## [ReO2(O2)(OH)(H2O)] (solvent: water), roughly octahedral, singlet, ligand bound by 2 O; ligand, in any protonation state: peroxide
B3LYP-D4/C-PCM with no outer waters results
minimum bond distance r(Re–O_lig): 1.896 Å
longest bond length from Re to the ligand's O: 1.979 Å
shortest bond length from Re to oxo: 1.694 Å
longest bond length from Re to oxo: 1.715 Å
Re–O(hydroxide) bond distance: 1.877 Å
Re–O distance to the aqua ligand: 2.414 Å